When Ga₃Au₂Y [P6/mmm] is calculated with GGA-PBEsol, the ab-plane ρ × λ is 12.97 10⁻¹⁶ Ω m², the ρ_0λ along c is 13.55 10⁻¹⁶ Ω m², the VRH Poisson's ratio is 0.377, the speed of sound (longitudinal, polycrystalline) is 3.669 km s⁻¹, the transverse wave speed c_T in a polycrystalline solid is 1.631 km s⁻¹ and the θ_D^el is 207.4 K.

When PbMnO₃ [R3̄] is calculated with HSE (remark: doubtful: it relaxed to a cell whose proportions differ from the given one's by over 8%), the volume per atom is 17 Å3/atom.

We ran rVV10 on NbOI₃ (niobium oxytriiodide) [C2/m] and found that its volume per atom is 31 Å3/atom.

When Ba2CuAu [P63/mmc] (+1.5% uniaxial strain along [1-100]) is calculated with HSE, the calculated electronic band gap is 0.0 eV.

When AlGaSb2O8 [P2] (-0.5% biaxial strain in the (001) plane) is calculated with PET-OMat-S (machine-learned potential), the volume per atom is 11 Å3/atom.

We ran GGA-PBEsol on Hf2TaIrO8 [Cmm2] and found that its volume per atom is 12 Å3/atom.

We ran HSE on OsP₄ (osmium tetraphosphide) [C222₁] and found that its calculated electronic band gap is 1.4 eV. When OsP4 (r, CdP4 type, P21/c) is measured, the band gap is 0.4 eV (powder, 300 to 500 K, thermal gap, twice the resistivity activation energy, resistivity vs temperature).

We ran SOGGA on Sn3Ge2Te10 [P-3m1] and found that its calculated electronic band gap is 0.0 eV.